Re3Co (P63/mmc), (10-10) surface, 13.8 Å film / PBE / calculated band gap: 0.00 eV